Simulation summary

- the reaction Mo(C2H5)Cl3* → MoCl3* + C2H5* on Mo(110): harmonic transition-state theory on RPBE//rev-vdW-DF2 (remark: a bond is so stretched that an adsorbate may be little more than its pieces; only an estimate, as no saddle converged) log10 k_fwd (s⁻¹) at 200 °C 9.9, log10 k_fwd (s⁻¹) at 300 °C 10.4, log10 k_fwd (s⁻¹) at 400 °C 10.8